Simulation summary

Crystal; Space group; Case; Functional; Remark; Result; measured
Si4GeSn3; R3m; -; PET-OMAD-S (machine-learned potential); -; "isotropic shear modulus μ (Hill approximation) 21.10 GPa; aggregate Young's modulus Y (VRH) 56.67 GPa; c11 91.72 GPa; c12 41.03 GPa; c13 40.81 GPa; c33 113.6 GPa"; -
SiO2; I-4, tetragonal; -; DFT-HSE06; -; calculated band-gap energy 7.48 eV; SiO2 (phase not stated): band gap = 9.0 eV (indirect)
AlRh2Li; Fm-3m, cubic; -; optB86b-vdW; -; cell volume per atom 12.7 A^3/atom; -
WS3; Pmma; -; DFT-PBEsol; -; heat of formation -0.10 eV/atom; -
CaZnSn; P63mc; at 1 GPa; DFT-r2SCAN; -; calculated band-gap energy 0.00 eV; -
In2CaSr2As4; C2/m, monoclinic; -; DFT-r2SCAN; -; effective mass of electrons 0.33 m₀; -
TaCs3S2Se2; Fmm2, orthorhombic; -; DFT-PBEsol; without LO-TO splitting; ω_max(Γ) 428 cm-1; -
Cs3F2Br; P-3m1, trigonal; -; DFT-HSE06; -; calculated band-gap energy 5.42 eV; -
K2RbF3; Immm, orthorhombic; -; DFT-r2SCAN; doubtful: two programs disagree under PBEsol; lattice constant a 3.697 Å; -
γ-MoC; -; biaxial ε_∥ = +1%, (0001) plane; PET-OMAD-S (machine-learned potential); without LO-TO splitting; ω_max(Γ) 581 cm-1; -
tetragonal KN3; I4/mcm, tetragonal; -; r2SCAN+D3(BJ); -; "lowest optical phonon frequency at Γ (imaginary shown as negative) 107.9 cm-1; ε_∞ (isotropic average) 2.514; directionally averaged long-wavelength refractive index 1.586; birefringence Δn (n_e − n_o) -0.226"; electronic permittivity = 2.3, size of the birefringence = 0.14 (at 589 nm, approximate value)
ScBaGeF; P4/nmm, tetragonal; biaxial ε_∥ = +1%, (110) plane; DFT-r2SCAN; -; "E_strain 1.301 meV/atom; ⟨σ_∥⟩ (tension positive) 0.809 GPa"; -